formula, space group, system, method, independent-particle refractive index in the long-wavelength limit, IPA birefringence Δn(0) in the static limit, expt.
Hf(AsO4)Cl, "P4/nmm, no. 129", "gap: HSE06, wavelength: 589, thickness: 500", "r²SCAN with independent particles and HSE06's gap, at long wavelengths", 1.78, 0.039, -
AlGe2O5(OH), "Pnma, no. 62", "gap: G0W0, wavelength: 589, thickness: 500", "r²SCAN with independent particles and G0W0's gap, at long wavelengths", 1.79, 0.048, -
TlLuF6, "P-6, no. 174", "gap: HSE06, wavelength: 589, thickness: 500", "r²SCAN+rVV10 with independent particles and HSE06's gap, at long wavelengths", 1.64, 0.027, -
RbAg2VS4, Ama2, "gap: HSE06, wavelength: 589, thickness: 500", "r²SCAN+rVV10 with independent particles and HSE06's gap, at long wavelengths", 2.43, 0.116, -
Th3Pt3Sb4, "I-43d, no. 220", "gap: HSE06, wavelength: 589, thickness: 500", "r²SCAN+rVV10 with independent particles and HSE06's gap, at long wavelengths", 4.42, 0.000, -
Al3RhO6, "R-3, no. 148", "gap: HSE06, wavelength: 589, thickness: 500", "r²SCAN+rVV10 with independent particles and HSE06's gap, at long wavelengths", 1.99, 0.001, -
Na2PdBr5, "P-1, no. 2", "gap: HSE06, wavelength: 589, thickness: 500", "r²SCAN+rVV10 with independent particles and HSE06's gap, at long wavelengths", 2.97, 1.733, -
SrPb2(PF6)F5, "P1, no. 1", "gap: HSE06, wavelength: 589, thickness: 500", "r²SCAN+rVV10 with independent particles and HSE06's gap, at long wavelengths", 1.61, 0.016, -
As2O3, Fdd2, "gap: HSE06, wavelength: 589, thickness: 500", "r²SCAN+D4 with independent particles and HSE06's gap, at long wavelengths", 1.82, 0.106, "As2O3 (claudetite, P21/c): size of the birefringence 0.14 (greatest minus least index); As2O3 (cubic, Fd-3m): refractive index 1.7537 (single crystal, at 589 nm, 298 K)"
La3Cu3Sb4, "I-43d, no. 220", "gap: HSE06, wavelength: 589, thickness: 500", "r²SCAN+rVV10 with independent particles and HSE06's gap, at long wavelengths", 4.54, 0.000, -
Li2SiO3, "C2/m, no. 12", "gap: HSE06, wavelength: 157, thickness: 500", "r²SCAN with independent particles and HSE06's gap, at long wavelengths", 1.69, 0.015, Li2SiO3 (amorphous): refractive index 1.559 (at 589 nm)
RbBe2PS, "I4mm, no. 107", "gap: G0W0, wavelength: 589, thickness: 500", "r²SCAN with independent particles and G0W0's gap, at long wavelengths", 2.21, 0.083, -
ordered Rb0.5Li0.5LuS2, "R-3m, no. 166", "gap: HSE06, wavelength: 589, thickness: 500", "r²SCAN+rVV10 with independent particles and HSE06's gap, at long wavelengths", 2.25, 0.083, -
BeCr12GeO21, R3, "gap: own, wavelength: 589, thickness: 500", "r²SCAN+U with independent particles and r²SCAN+U's gap, at long wavelengths", 2.37, 0.029, -
Rb2Sn2O3, "I213, no. 199", "gap: G0W0, wavelength: 450, thickness: 500", "r²SCAN+rVV10 with independent particles and G0W0's gap, at long wavelengths", 1.99, 0.000, -
pyrite-type MgTe2, Pa-3, "gap: HSE06, wavelength: 500, thickness: 500", "r²SCAN with independent particles and HSE06's gap, at long wavelengths", 2.90, 0.000, -
Sr2Cd2P2Te, R-3m, "gap: HSE06, wavelength: 589, thickness: 500", "r²SCAN+rVV10 with independent particles and HSE06's gap, at long wavelengths", 2.82, 0.090, -
K5As2O4(N3)3, "P1, no. 1", "gap: HSE06, wavelength: 589, thickness: 500", "r²SCAN+rVV10 with independent particles and HSE06's gap, at long wavelengths", 1.74, 0.496, -
K3Ca2Y3Se8, "Pm, no. 6", "gap: HSE06, wavelength: 589, thickness: 500", "r²SCAN+rVV10 with independent particles and HSE06's gap, at long wavelengths", 2.27, 0.071, -
Na5VO4(SO4), "P21, no. 4", "gap: HSE06, wavelength: 589, thickness: 500", "r²SCAN with independent particles and HSE06's gap, at long wavelengths", 1.58, 0.009, -
Sr2BN2Cl, "Pnma, no. 62", "gap: G0W0, wavelength: 589, thickness: 500", "r²SCAN+rVV10 with independent particles and G0W0's gap, at long wavelengths", 1.80, 0.116, -
ZrSnCl6, "P-31c, no. 163", "gap: HSE06, wavelength: 589, thickness: 500", "r²SCAN with independent particles and HSE06's gap, at long wavelengths", 1.95, 0.155, -
Pb2Hg4CdF10, "I4/mmm, no. 139", "gap: HSE06, wavelength: 589, thickness: 500", "r²SCAN with independent particles and HSE06's gap, at long wavelengths", 1.95, 0.240, -
monoclinic MnV2O6, -, "gap: HSE06, wavelength: 589, thickness: 500", "r²SCAN+U with independent particles and HSE06's gap, at long wavelengths", 2.46, 0.288, -